First-principles data

hexagonal La2O3 [P-3m1], S on O's site, on the 1a site with 6 La + 6 O neighbours at a mean 2.94 Å by r²SCAN -> distance between S and its nearest neighbor La in the 0 charge state 2.86 Å, off-center displacement of S (charge state 0) 0.00 Å